Calculated properties

When the (100) face of CuHg₂AlTe₄ (space group Pmn2₁) (top layer CuAlTe₂, then Hg₂Te₂, from the bulk band edges) is calculated with r²SCAN+rVV10, the electron affinity (EA) is 4.36 eV.